Calculated properties

* O6Sr2WY (space group P2_1/c): r2SCAN+U mean Bader basin volume (Sr) 16.5 Å³, mean Bader basin volume (Y) 12.0 Å³, mean Bader basin volume (W) 9.6 Å³, mean Bader basin volume (O) 14.2 Å³
* Mn2Fe3W(PO4)6 (space group R3): r2SCAN+U shear modulus 56.0 GPa, Young's modulus 148 GPa, Poisson ratio 0.32, density 3.81 g/cm³, hydrostatic bulk modulus 138 GPa, universal anisotropy index 0.13